compound	case	theory	remark	result
Si(100)-(2×1), with one H on each dimer atom	etch step H(g) → H (on its neighbour Ge), with the surface's Si-Ge parted (the first reaction of H• near the Si-Ge back bond of (*Ge)2(*SiH)SiH; Ge in place of two of the site's Si neighbours), 1.18 nm² cell	r²SCAN+rVV10	this method missed its lab check on barriers; another bond may react more easily; no saddle was found; semilocal DFT tends to lower or remove radicals' barriers	activation energy from the initial state 0.00 eV
α-cristobalite SiO2(101) with 4.9 single silanols per nm²	etch step (*CH2)(*O)2SiF + H(g) → (*O)2SiF• + *CH3 (H• breaking the Si-C back bond, from the C side; CH2 in place of one of the site's O neighbours), 1.63 nm² cell	rev-vdW-DF2//r²SCAN+rVV10	r2SCAN+rVV10 missed its lab check on barriers; semilocal DFT tends to lower or remove radicals' barriers	energy barrier from the adsorbed state 1.08 eV; ETS − E_separated reactants 1.02 eV; overall barrier (largest rise from any state to a later one) 1.08 eV